Pb2 S1 Se1, 2D sheet, isotropic in-plane strain of -0.75% by DFT-PBEsol (remark: doubtful) → longest distance from Pb to its first shell of neighbours 2.986 Å
In3Ga2AlP6 [Cm] by PBEsol+D3(BJ) → hole mass (harmonic mean over directions) 0.212 m_e